- orthorhombic ZnSiAsP (space group I212121, orthorhombic), temperature: 1000: PET-MAD, by classical dynamics mean linear thermal expansion coefficient from 300 to 1000 K by molecular dynamics with a universal interatomic potential 8.1 ×10⁻⁶ K⁻¹